Relaxed structures from a DFT study of ZrCp(NMe2)3 adsorbed on bare GaN(10-10)

They can include metastable forms and reference structures, such as a clean host or a free molecule. Learned potentials proposed many of the starting structures, and made any amorphous part.

A slab (C11Ga88H23N91Zr), relaxed in r2SCAN+rVV10 with the first 88 atoms held:
214
Lattice="14.069 0 0 -4.8031 12.853 0 0 0 33" pbc="T T F"
N 3.445 1.013 5
N 9.403 2.182 5
N 1.293 3.35 5
N 7.251 4.519 5
N -0.86 5.687 5
N 5.099 6.856 5
N 11.057 8.024 5
N 2.946 9.193 5
N 8.905 10.361 5
N 0.794 11.529 5
N 6.753 12.698 5
Ga 12.874 1.059 5.248
Ga 4.763 2.227 5.248
Ga 10.721 3.396 5.248
Ga 2.611 4.564 5.248
Ga 8.569 5.732 5.248
Ga 0.458 6.901 5.248
Ga 6.417 8.069 5.248
Ga -1.694 9.238 5.248
Ga 4.264 10.406 5.248
Ga -3.846 11.575 5.248
Ga 2.112 12.743 5.248
Ga 10.024 0.594 5.796
Ga 1.913 1.762 5.796
Ga 7.872 2.93 5.796
Ga -0.239 4.099 5.796
Ga 5.719 5.267 5.796
Ga -2.392 6.436 5.796
Ga 3.567 7.604 5.796
Ga 9.525 8.773 5.796
Ga 1.415 9.941 5.796
Ga 7.373 11.11 5.796
Ga -0.738 12.278 5.796
N 0.483 0.445 5.881
N 6.441 1.613 5.881
N 12.4 2.782 5.881
N 4.289 3.95 5.881
N 10.247 5.119 5.881
N 2.137 6.287 5.881
N 8.095 7.455 5.881
N -0.016 8.624 5.881
N 5.943 9.793 5.881
N -2.168 10.961 5.881
N 3.791 12.129 5.881
N 10.475 1.009 7.729
N 2.364 2.178 7.729
N 8.323 3.346 7.729
N 0.212 4.514 7.729
N 6.17 5.683 7.729
N -1.94 6.851 7.729
N 4.018 8.02 7.729
N 9.976 9.188 7.729
N 1.866 10.357 7.729
N 7.824 11.525 7.729
N -0.287 12.694 7.729
Ga 5.942 1.153 7.779
Ga 11.9 2.322 7.779
Ga 3.789 3.49 7.779
Ga 9.748 4.659 7.779
Ga 1.637 5.827 7.779
Ga 7.595 6.995 7.779
Ga -0.515 8.164 7.779
Ga 5.443 9.332 7.779
Ga -2.667 10.501 7.779
Ga 3.291 11.669 7.779
Ga 9.249 12.838 7.779
N 7.502 0.431 8.649
Ga 2.98 0.585 8.622
N 13.46 1.599 8.649
Ga 8.939 1.754 8.622
N 5.35 2.768 8.649
Ga 0.828 2.922 8.622
N 11.308 3.936 8.649
Ga 6.787 4.091 8.622
N 3.197 5.104 8.649
Ga -1.324 5.259 8.622
N 9.156 6.273 8.649
Ga 4.634 6.428 8.622
N 1.045 7.441 8.649
Ga 10.592 7.596 8.622
N 7.003 8.61 8.649
Ga 2.482 8.765 8.622
N -1.107 9.778 8.649
Ga 8.44 9.933 8.622
N 4.851 10.947 8.649
Ga 0.33 11.101 8.622
N -3.26 12.115 8.649
Ga 6.288 12.27 8.622
Ga 7.037 0.004 10.51
N 3.447 1.014 10.478
Ga 12.993 1.169 10.504
N 9.395 2.193 10.488
Ga 4.886 2.339 10.508
N 1.295 3.352 10.476
Ga 10.83 3.513 10.512
N 7.254 4.517 10.475
Ga 2.736 4.675 10.506
N -0.871 5.694 10.484
Ga 8.679 5.837 10.496
N 5.11 6.847 10.483
Ga 0.574 7.009 10.505
N 11.061 8.03 10.471
Ga 6.545 8.168 10.516
N 2.952 9.194 10.479
Ga -1.575 9.351 10.504
N 8.91 10.348 10.487
Ga 4.388 10.516 10.508
N 0.797 11.53 10.48
Ga -3.73 11.682 10.507
N 6.753 12.699 10.48
Ga 9.993 0.575 11.343
Ga 1.889 1.738 11.346
Ga -0.265 4.076 11.333
Ga 3.548 7.575 11.339
Ga 1.39 9.915 11.344
Ga 7.35 11.083 11.341
Ga -0.763 12.256 11.347
N 0.459 0.425 11.402
N 6.421 1.591 11.397
N 12.376 2.765 11.391
Ga 7.828 2.921 11.386
N 4.266 3.93 11.39
N 10.209 5.119 11.419
Ga 5.707 5.225 11.378
N 2.115 6.271 11.393
Ga 11.639 6.436 11.37
N 8.094 7.419 11.428
N -0.038 8.604 11.397
Ga 9.523 8.735 11.379
N 5.927 9.767 11.402
N -2.192 10.941 11.4
N 3.772 12.107 11.403
N 10.498 1.029 13.246
N 2.387 2.196 13.241
N 0.242 4.53 13.23
N 6.2 5.69 13.234
N -1.954 6.877 13.24
N 4.036 8.039 13.245
N 1.889 10.373 13.245
N 7.845 11.547 13.243
N -0.261 12.719 13.241
Ga 0.01 0.013 13.333
Ga 5.964 1.214 13.332
Ga 11.929 2.346 13.308
N 8.33 3.377 13.263
Ga 3.844 3.509 13.32
Ga 9.756 4.68 13.303
Ga 1.671 5.848 13.32
Ga 7.621 6.994 13.319
Ga -0.501 8.181 13.313
N 10 9.166 13.255
Ga 5.469 9.35 13.324
Ga -2.655 10.515 13.32
Ga 3.316 11.694 13.335
Ga -1.432 5.164 13.82
Ga 4.523 6.304 13.845
Ga 8.336 9.823 13.845
Ga 2.862 0.473 13.869
Ga 8.809 1.651 13.855
Ga 0.712 2.809 13.866
Ga 2.352 8.644 13.867
Ga 0.208 10.996 13.857
Ga 6.164 12.157 13.869
N 7.498 0.432 14.129
N 13.453 1.604 14.134
N 5.356 2.784 14.119
N 11.314 3.956 14.081
N 3.196 5.098 14.119
N 1.031 7.432 14.127
N 7.018 8.601 14.113
N -1.109 9.781 14.115
N 4.852 10.937 14.137
N -3.262 12.109 14.133
Ga 6.726 4.05 14.166
Ga 10.561 7.551 14.179
N 9.123 6.232 14.331
H 6.019 6.4 15.937
H -1.276 6.875 16.006
H 10.671 3.064 16.146
N 7.1 4.569 16.083
N 10.835 7.723 16.1
H 5.004 4.957 16.21
H 7.305 7.989 16.163
H -1.315 8.607 16.228
H 9.298 9.18 16.213
H -3.127 9.846 16.236
H 7.547 2.528 16.519
H 5.837 2.916 16.5
C 5.962 5.437 16.454
Zr 9.157 5.842 16.545
C -1.821 7.678 16.508
C 10.315 9.012 16.578
H -1.892 5.147 16.721
C 6.821 3.295 16.793
C 10.513 3.716 16.991
C 11.307 4.846 17.275
C 7.344 8.071 17.256
H 5.969 5.647 17.529
H 7.64 9.105 17.479
H -1.722 7.531 17.588
H 6.321 7.944 17.635
H 10.268 9.035 17.673
H 6.84 3.444 17.877
N 8.26 7.126 17.878
C 9.529 3.628 17.992
H 8.8 2.847 18.09
C 10.797 5.463 18.445
C 9.698 4.699 18.884
H 11.182 6.355 18.914
C 8.329 7.443 19.292
H 8.494 8.52 19.43
H 9.077 4.888 19.745
H 9.133 6.919 19.798
H 7.383 7.201 19.797

A slab (C11Ga88H23N91Zr), relaxed in r2SCAN+rVV10 with the first 88 atoms held:
214
Lattice="14.069 0 0 -4.8031 12.853 0 0 0 33" pbc="T T F"
N 3.445 1.013 5
N 9.403 2.182 5
N 1.293 3.35 5
N 7.251 4.519 5
N -0.86 5.687 5
N 5.099 6.856 5
N 11.057 8.024 5
N 2.946 9.193 5
N 8.905 10.361 5
N 0.794 11.529 5
N 6.753 12.698 5
Ga 12.874 1.059 5.248
Ga 4.763 2.227 5.248
Ga 10.721 3.396 5.248
Ga 2.611 4.564 5.248
Ga 8.569 5.732 5.248
Ga 0.458 6.901 5.248
Ga 6.417 8.069 5.248
Ga -1.694 9.238 5.248
Ga 4.264 10.406 5.248
Ga -3.846 11.575 5.248
Ga 2.112 12.743 5.248
Ga 10.024 0.594 5.796
Ga 1.913 1.762 5.796
Ga 7.872 2.93 5.796
Ga -0.239 4.099 5.796
Ga 5.719 5.267 5.796
Ga -2.392 6.436 5.796
Ga 3.567 7.604 5.796
Ga 9.525 8.773 5.796
Ga 1.415 9.941 5.796
Ga 7.373 11.11 5.796
Ga -0.738 12.278 5.796
N 0.483 0.445 5.881
N 6.441 1.613 5.881
N 12.4 2.782 5.881
N 4.289 3.95 5.881
N 10.247 5.119 5.881
N 2.137 6.287 5.881
N 8.095 7.455 5.881
N -0.016 8.624 5.881
N 5.943 9.793 5.881
N -2.168 10.961 5.881
N 3.791 12.129 5.881
N 10.475 1.009 7.729
N 2.364 2.178 7.729
N 8.323 3.346 7.729
N 0.212 4.514 7.729
N 6.17 5.683 7.729
N -1.94 6.851 7.729
N 4.018 8.02 7.729
N 9.976 9.188 7.729
N 1.866 10.357 7.729
N 7.824 11.525 7.729
N -0.287 12.694 7.729
Ga 5.942 1.153 7.779
Ga 11.9 2.322 7.779
Ga 3.789 3.49 7.779
Ga 9.748 4.659 7.779
Ga 1.637 5.827 7.779
Ga 7.595 6.995 7.779
Ga -0.515 8.164 7.779
Ga 5.443 9.332 7.779
Ga -2.667 10.501 7.779
Ga 3.291 11.669 7.779
Ga 9.249 12.838 7.779
N 7.502 0.431 8.649
Ga 2.98 0.585 8.622
N 13.46 1.599 8.649
Ga 8.939 1.754 8.622
N 5.35 2.768 8.649
Ga 0.828 2.922 8.622
N 11.308 3.936 8.649
Ga 6.787 4.091 8.622
N 3.197 5.104 8.649
Ga -1.324 5.259 8.622
N 9.156 6.273 8.649
Ga 4.634 6.428 8.622
N 1.045 7.441 8.649
Ga 10.592 7.596 8.622
N 7.003 8.61 8.649
Ga 2.482 8.765 8.622
N -1.107 9.778 8.649
Ga 8.44 9.933 8.622
N 4.851 10.947 8.649
Ga 0.33 11.101 8.622
N -3.26 12.115 8.649
Ga 6.288 12.27 8.622
Ga 7.038 0 10.507
N 3.448 1.014 10.48
Ga 12.989 1.167 10.506
N 9.404 2.184 10.48
Ga 4.885 2.341 10.51
N 1.294 3.352 10.478
Ga 10.841 3.506 10.504
N 7.243 4.53 10.488
Ga 2.734 4.676 10.508
N -0.858 5.689 10.477
Ga 8.678 5.85 10.512
N 5.101 6.855 10.475
Ga 0.583 7.012 10.506
N 11.044 8.031 10.485
Ga 6.527 8.174 10.496
N 2.958 9.184 10.483
Ga -1.579 9.346 10.505
N 8.909 10.367 10.472
Ga 4.392 10.506 10.515
N 0.799 11.53 10.479
Ga -3.727 11.688 10.504
N 6.757 12.686 10.486
Ga 10 0.567 11.341
Ga 1.887 1.74 11.347
Ga 7.841 2.912 11.342
Ga -0.264 4.076 11.346
Ga 11.651 6.414 11.334
Ga 1.395 9.912 11.34
Ga -0.763 12.252 11.344
N 0.458 0.426 11.398
N 6.423 1.591 11.403
N 12.375 2.763 11.402
N 4.268 3.929 11.397
N 10.223 5.102 11.391
Ga 5.675 5.258 11.386
N 2.113 6.267 11.39
N 8.057 7.456 11.42
Ga 3.555 7.562 11.379
N -0.038 8.607 11.394
Ga 9.486 8.774 11.373
N 5.941 9.756 11.428
N -2.191 10.941 11.397
Ga 7.369 11.073 11.377
N 3.774 12.105 11.401
N 10.495 1.032 13.242
N 2.389 2.204 13.24
N 8.345 3.366 13.246
N 0.234 4.533 13.241
N -1.912 6.868 13.231
N 4.048 8.026 13.237
N 9.961 9.215 13.245
N 1.883 10.376 13.245
N -0.264 12.71 13.245
Ga 14.064 0 13.318
Ga 5.967 1.178 13.334
Ga 11.926 2.351 13.333
Ga 3.811 3.551 13.331
Ga 9.776 4.683 13.309
N 6.178 5.713 13.261
Ga 1.691 5.846 13.321
Ga 7.603 7.017 13.305
Ga -0.482 8.185 13.321
Ga 5.468 9.332 13.318
Ga -2.655 10.519 13.315
N 7.846 11.505 13.25
Ga 3.316 11.687 13.323
Ga 10.483 7.502 13.823
Ga 2.37 8.641 13.847
Ga 6.183 12.161 13.843
Ga 2.859 0.481 13.856
Ga 8.814 1.641 13.868
Ga 0.71 2.81 13.869
Ga 6.656 3.988 13.854
Ga -1.441 5.147 13.866
Ga 0.2 10.981 13.867
N 7.502 0.421 14.136
N 13.457 1.593 14.133
N 5.345 2.769 14.128
N 11.3 3.942 14.135
N 3.204 5.121 14.118
N 9.161 6.292 14.082
N 1.043 7.436 14.12
N -1.123 9.77 14.128
N 4.865 10.939 14.11
N -3.262 12.12 14.113
Ga 4.575 6.385 14.165
Ga 8.404 9.892 14.179
N 6.97 8.57 14.331
H 3.822 8.683 15.964
H -3.441 9.29 16.038
N 4.959 6.886 16.084
N 8.65 10.094 16.101
H 8.543 5.436 16.167
H 2.854 7.209 16.234
H 5.095 10.296 16.152
H -3.523 11.022 16.238
H 7.073 11.508 16.188
H 8.699 12.221 16.208
H 5.473 4.856 16.498
H 3.749 5.187 16.474
C 3.799 7.715 16.474
Zr 6.995 8.195 16.547
C 10.06 10.085 16.524
C 8.094 11.375 16.557
H 10.022 7.548 16.717
C 4.719 5.594 16.777
C 8.38 6.093 17.007
C 5.134 10.387 17.243
C 9.16 7.236 17.278
H 5.406 11.43 17.454
H 3.811 7.919 17.551
H 10.151 9.955 17.608
H 4.115 10.24 17.628
H 8.042 11.412 17.652
H 4.729 5.729 17.862
N 6.073 9.47 17.871
C 7.401 6 18.013
H 6.682 5.212 18.121
C 8.646 7.856 18.446
C 7.56 7.08 18.896
H 9.021 8.757 18.906
C 6.141 9.801 19.282
H 6.273 10.883 19.41
H 6.941 7.269 19.758
H 6.963 9.306 19.787
H 5.205 9.534 19.795

A slab (C11Ga88H23N91Zr), relaxed in r2SCAN+rVV10 with the first 88 atoms held:
214
Lattice="14.069 0 0 -4.8031 12.853 0 0 0 33" pbc="T T F"
N 3.445 1.013 5
N 9.403 2.182 5
N 1.293 3.35 5
N 7.251 4.519 5
N -0.86 5.687 5
N 5.099 6.856 5
N 11.057 8.024 5
N 2.946 9.193 5
N 8.905 10.361 5
N 0.794 11.529 5
N 6.753 12.698 5
Ga 12.874 1.059 5.248
Ga 4.763 2.227 5.248
Ga 10.721 3.396 5.248
Ga 2.611 4.564 5.248
Ga 8.569 5.732 5.248
Ga 0.458 6.901 5.248
Ga 6.417 8.069 5.248
Ga -1.694 9.238 5.248
Ga 4.264 10.406 5.248
Ga -3.846 11.575 5.248
Ga 2.112 12.743 5.248
Ga 10.024 0.594 5.796
Ga 1.913 1.762 5.796
Ga 7.872 2.93 5.796
Ga -0.239 4.099 5.796
Ga 5.719 5.267 5.796
Ga -2.392 6.436 5.796
Ga 3.567 7.604 5.796
Ga 9.525 8.773 5.796
Ga 1.415 9.941 5.796
Ga 7.373 11.11 5.796
Ga -0.738 12.278 5.796
N 0.483 0.445 5.881
N 6.441 1.613 5.881
N 12.4 2.782 5.881
N 4.289 3.95 5.881
N 10.247 5.119 5.881
N 2.137 6.287 5.881
N 8.095 7.455 5.881
N -0.016 8.624 5.881
N 5.943 9.793 5.881
N -2.168 10.961 5.881
N 3.791 12.129 5.881
N 10.475 1.009 7.729
N 2.364 2.178 7.729
N 8.323 3.346 7.729
N 0.212 4.514 7.729
N 6.17 5.683 7.729
N -1.94 6.851 7.729
N 4.018 8.02 7.729
N 9.976 9.188 7.729
N 1.866 10.357 7.729
N 7.824 11.525 7.729
N -0.287 12.694 7.729
Ga 5.942 1.153 7.779
Ga 11.9 2.322 7.779
Ga 3.789 3.49 7.779
Ga 9.748 4.659 7.779
Ga 1.637 5.827 7.779
Ga 7.595 6.995 7.779
Ga -0.515 8.164 7.779
Ga 5.443 9.332 7.779
Ga -2.667 10.501 7.779
Ga 3.291 11.669 7.779
Ga 9.249 12.838 7.779
N 7.502 0.431 8.649
Ga 2.98 0.585 8.622
N 13.46 1.599 8.649
Ga 8.939 1.754 8.622
N 5.35 2.768 8.649
Ga 0.828 2.922 8.622
N 11.308 3.936 8.649
Ga 6.787 4.091 8.622
N 3.197 5.104 8.649
Ga -1.324 5.259 8.622
N 9.156 6.273 8.649
Ga 4.634 6.428 8.622
N 1.045 7.441 8.649
Ga 10.592 7.596 8.622
N 7.003 8.61 8.649
Ga 2.482 8.765 8.622
N -1.107 9.778 8.649
Ga 8.44 9.933 8.622
N 4.851 10.947 8.649
Ga 0.33 11.101 8.622
N -3.26 12.115 8.649
Ga 6.288 12.27 8.622
Ga 7.038 0.003 10.508
N 3.446 1.015 10.478
Ga 12.993 1.173 10.507
N 9.396 2.193 10.484
Ga 4.887 2.339 10.508
N 1.293 3.353 10.479
Ga 10.83 3.515 10.515
N 7.251 4.521 10.475
Ga 2.736 4.674 10.508
N -0.873 5.693 10.485
Ga 8.682 5.835 10.497
N 5.11 6.846 10.487
Ga 0.574 7.006 10.505
N 11.061 8.029 10.472
Ga 6.543 8.169 10.512
N 2.951 9.191 10.479
Ga -1.574 9.349 10.504
N 8.91 10.35 10.487
Ga 4.385 10.516 10.504
N 0.797 11.528 10.479
Ga -3.73 11.684 10.507
N 6.754 12.703 10.478
Ga 9.993 0.577 11.341
Ga 1.889 1.74 11.348
Ga -0.268 4.079 11.339
Ga 3.545 7.573 11.34
Ga 1.389 9.912 11.343
Ga 7.348 11.087 11.336
Ga -0.763 12.255 11.345
N 0.46 0.427 11.402
N 6.422 1.591 11.39
N 12.374 2.767 11.4
Ga 7.829 2.922 11.38
N 4.266 3.929 11.397
N 10.209 5.119 11.427
Ga 5.706 5.224 11.384
N 2.114 6.267 11.399
Ga 11.638 6.435 11.376
N 8.093 7.419 11.421
N -0.038 8.601 11.396
Ga 9.522 8.736 11.376
N 5.926 9.77 11.392
N -2.191 10.941 11.398
N 3.774 12.107 11.398
N 10.496 1.03 13.245
N 2.388 2.197 13.245
N 8.332 3.375 13.242
N 0.235 4.533 13.239
N -1.961 6.876 13.245
N 4.037 8.038 13.245
N 1.891 10.37 13.241
N 7.843 11.556 13.237
N -0.262 12.714 13.238
Ga 0.011 0.017 13.332
Ga 5.968 1.204 13.319
Ga 11.922 2.349 13.323
Ga 3.852 3.503 13.33
Ga 9.749 4.685 13.319
N 6.2 5.689 13.257
Ga 1.67 5.845 13.328
Ga 7.617 7.001 13.305
Ga -0.502 8.174 13.314
N 10.001 9.174 13.252
Ga 5.466 9.356 13.308
Ga -2.649 10.517 13.318
Ga 3.317 11.693 13.328
Ga 8.806 1.652 13.85
Ga -1.44 5.166 13.842
Ga 8.334 9.832 13.827
Ga 2.863 0.472 13.87
Ga 0.712 2.811 13.869
Ga 4.52 6.305 13.852
Ga 2.352 8.643 13.866
Ga 0.213 10.993 13.853
Ga 6.161 12.159 13.867
N 7.498 0.425 14.12
N 13.453 1.606 14.137
N 5.368 2.77 14.117
N 11.302 3.953 14.108
N 3.2 5.096 14.128
N 1.032 7.431 14.131
N 7.02 8.613 14.084
N -1.102 9.775 14.11
N 4.852 10.936 14.132
N -3.262 12.108 14.132
Ga 6.737 4.038 14.163
Ga 10.55 7.563 14.18
N 9.112 6.245 14.332
H 8.879 3.055 16.012
H 10.623 4.19 16.136
N 7.236 4.405 16.084
N 10.792 7.767 16.103
H 10.208 9.82 16.064
H -2.046 6.041 16.17
H -1.154 7.579 16.182
H 6.155 8.115 16.188
H 7.297 2.28 16.272
H -2.149 9.549 16.256
H 5.381 3.429 16.421
C 7.91 3.16 16.508
H 5.284 5.185 16.463
Zr 8.745 6.301 16.549
C -2.059 7.071 16.54
C -3.131 9.164 16.542
C 5.907 4.333 16.743
H 8.408 9.377 16.724
C 6.796 7.89 17.025
C 10.728 4.217 17.227
C 8.014 8.55 17.288
H 11.796 4.378 17.424
H 8.1 3.168 17.587
H 10.479 3.22 17.615
H -2.014 7.011 17.634
H -3.246 9.256 17.627
H 6.017 4.313 17.832
N 9.922 5.248 17.863
C 6.613 6.926 18.034
H 5.755 6.292 18.151
C 8.588 7.976 18.452
C 7.709 6.976 18.91
H 9.525 8.258 18.906
C 10.27 5.279 19.271
H 11.362 5.293 19.389
H 9.909 4.378 19.788
H 9.872 6.15 19.78
H 7.84 6.342 19.772

A slab (C11Ga88H23N91Zr), relaxed in r2SCAN+rVV10 with the first 88 atoms held:
214
Lattice="14.069 0 0 -4.8031 12.853 0 0 0 33" pbc="T T F"
N 3.445 1.013 5
N 9.403 2.182 5
N 1.293 3.35 5
N 7.251 4.519 5
N -0.86 5.687 5
N 5.099 6.856 5
N 11.057 8.024 5
N 2.946 9.193 5
N 8.905 10.361 5
N 0.794 11.529 5
N 6.753 12.698 5
Ga 12.874 1.059 5.248
Ga 4.763 2.227 5.248
Ga 10.721 3.396 5.248
Ga 2.611 4.564 5.248
Ga 8.569 5.732 5.248
Ga 0.458 6.901 5.248
Ga 6.417 8.069 5.248
Ga -1.694 9.238 5.248
Ga 4.264 10.406 5.248
Ga -3.846 11.575 5.248
Ga 2.112 12.743 5.248
Ga 10.024 0.594 5.796
Ga 1.913 1.762 5.796
Ga 7.872 2.93 5.796
Ga -0.239 4.099 5.796
Ga 5.719 5.267 5.796
Ga -2.392 6.436 5.796
Ga 3.567 7.604 5.796
Ga 9.525 8.773 5.796
Ga 1.415 9.941 5.796
Ga 7.373 11.11 5.796
Ga -0.738 12.278 5.796
N 0.483 0.445 5.881
N 6.441 1.613 5.881
N 12.4 2.782 5.881
N 4.289 3.95 5.881
N 10.247 5.119 5.881
N 2.137 6.287 5.881
N 8.095 7.455 5.881
N -0.016 8.624 5.881
N 5.943 9.793 5.881
N -2.168 10.961 5.881
N 3.791 12.129 5.881
N 10.475 1.009 7.729
N 2.364 2.178 7.729
N 8.323 3.346 7.729
N 0.212 4.514 7.729
N 6.17 5.683 7.729
N -1.94 6.851 7.729
N 4.018 8.02 7.729
N 9.976 9.188 7.729
N 1.866 10.357 7.729
N 7.824 11.525 7.729
N -0.287 12.694 7.729
Ga 5.942 1.153 7.779
Ga 11.9 2.322 7.779
Ga 3.789 3.49 7.779
Ga 9.748 4.659 7.779
Ga 1.637 5.827 7.779
Ga 7.595 6.995 7.779
Ga -0.515 8.164 7.779
Ga 5.443 9.332 7.779
Ga -2.667 10.501 7.779
Ga 3.291 11.669 7.779
Ga 9.249 12.838 7.779
N 7.502 0.431 8.649
Ga 2.98 0.585 8.622
N 13.46 1.599 8.649
Ga 8.939 1.754 8.622
N 5.35 2.768 8.649
Ga 0.828 2.922 8.622
N 11.308 3.936 8.649
Ga 6.787 4.091 8.622
N 3.197 5.104 8.649
Ga -1.324 5.259 8.622
N 9.156 6.273 8.649
Ga 4.634 6.428 8.622
N 1.045 7.441 8.649
Ga 10.592 7.596 8.622
N 7.003 8.61 8.649
Ga 2.482 8.765 8.622
N -1.107 9.778 8.649
Ga 8.44 9.933 8.622
N 4.851 10.947 8.649
Ga 0.33 11.101 8.622
N -3.26 12.115 8.649
Ga 6.288 12.27 8.622
N 3.469 0.996 10.495
Ga 12.997 1.164 10.5
N 9.407 2.181 10.481
Ga 4.899 2.323 10.525
N 1.308 3.345 10.48
Ga 10.834 3.51 10.499
N 7.246 4.514 10.484
Ga 2.743 4.674 10.511
N -0.858 5.682 10.476
Ga 8.673 5.848 10.506
N 5.083 6.873 10.497
Ga 0.582 7.005 10.503
N 11.048 8.027 10.476
Ga 6.518 8.195 10.525
N 2.948 9.194 10.466
Ga -1.578 9.348 10.503
N 8.893 10.367 10.481
Ga 4.377 10.508 10.49
N 0.797 11.529 10.466
Ga -3.723 11.681 10.505
N 6.75 12.705 10.48
Ga 2.221 12.849 10.49
Ga 1.906 1.728 11.345
Ga -0.257 4.071 11.336
Ga 5.687 5.253 11.347
Ga 11.647 6.411 11.334
Ga 9.49 8.751 11.341
Ga 1.37 9.898 11.342
N 0.469 0.426 11.392
Ga 10.02 0.592 11.392
N 12.38 2.765 11.376
Ga 7.858 2.9 11.363
N 4.281 3.92 11.409
N 10.214 5.105 11.389
N 2.123 6.263 11.396
N 8.056 7.443 11.41
Ga 3.519 7.608 11.395
N -0.05 8.589 11.37
N -2.188 10.943 11.397
Ga 7.336 11.103 11.363
N 3.786 12.128 11.37
Ga -0.736 12.229 11.393
N 6.444 1.565 11.452
N 5.892 9.799 11.452
N 1.87 10.358 13.139
N 8.329 3.382 13.227
N 0.239 4.519 13.231
N -1.939 6.856 13.22
N 9.987 9.204 13.236
N 7.854 11.536 13.227
Ga 3.277 11.662 13.159
Ga 0.033 -0.001 13.309
N 10.499 1.031 13.253
N 2.406 2.177 13.251
Ga 11.932 2.352 13.28
Ga 3.832 3.499 13.338
Ga 9.764 4.708 13.31
N 6.172 5.717 13.254
Ga 1.66 5.859 13.319
Ga 7.596 7.04 13.342
N 3.99 8.084 13.314
Ga -0.498 8.173 13.297
Ga -2.624 10.509 13.321
N -0.218 12.661 13.314
Ga 6.005 1.135 13.373
Ga 5.421 9.398 13.373
Ga 2.893 0.449 13.879
Ga 0.723 2.801 13.853
Ga 6.657 3.994 13.862
Ga -1.436 5.149 13.851
Ga 4.488 6.345 13.878
Ga 10.47 7.487 13.868
Ga 8.318 9.818 13.858
N 13.462 1.595 14.096
Ga 8.94 1.8 14.079
N 11.304 3.938 14.095
N 3.2 5.094 14.122
N 9.135 6.285 14.142
N 1.003 7.408 14.106
Ga 2.298 8.712 14.083
N -1.135 9.73 14.11
Ga 0.264 10.919 14.07
N -3.25 12.105 14.13
Ga 6.329 12.264 14.085
N 5.373 2.739 14.151
N 6.966 8.638 14.154
N 4.783 11.063 14.245
N 7.607 0.363 14.251
H 3.461 9.921 15.725
H 1.593 11.944 15.689
Zr 4.052 12.377 15.914
C 2.413 9.826 16.022
C 1.421 10.916 16.021
H 6.873 1.897 16.137
N 9.018 1.866 16.061
N 6.399 12.327 16.069
H 12.266 1.312 16.191
H 11.003 2.603 16.204
H 7.649 3.483 16.209
H 6.076 10.207 16.197
H 7.764 10.705 16.259
C 7.739 2.43 16.529
C 6.743 10.984 16.57
C 12.153 0.383 16.734
C 10.064 2.653 16.735
H 9.78 3.711 16.738
H 8.344 12.776 16.74
C 1.973 8.897 16.992
C 0.449 10.57 16.982
H 2.471 7.963 17.217
H -0.438 11.151 17.196
C 0.756 9.319 17.525
H 7.707 2.446 17.622
H 6.748 10.981 17.663
H 11.851 0.571 17.77
H 10.188 2.321 17.771
H 6.853 0.538 17.939
N 3.676 12.04 17.897
H 4.822 10.28 18.131
H 0.136 8.757 18.207
C 2.598 12.718 18.597
C 4.178 10.944 18.707
H 1.873 11.991 18.983
H 3.349 10.337 19.088
H 7.78 0.455 19.444
H 4.754 11.313 19.567
